First-principles data

| Formula | Symmetry | Method | Result |
|---|---|---|---|
| Zr3ZnN | Cmcm | DFT (r2SCAN) | field gradient Vzz (Zn) 5.71 ×10²¹ V/m²; field gradient's asymmetry (Zn) 0.59; quadrupole coupling size (Zn) 16.9 MHz; highest NQR line (Zn) 4.77 MHz; field gradient Vzz (N) -0.26 ×10²¹ V/m²; field gradient's asymmetry (N) 0.04 |
| CaMg2Ag2Sn2 | #166 | DFT (r2SCAN) | interband ε2 (0.5 eV) 8.5; interband ε2 (0.75 eV) 3.3; interband ε2 (1 eV) 5.3; interband ε2 (1.25 eV) 10; interband ε2 (1.5 eV) 16; interband ε2 (2 eV) 21 |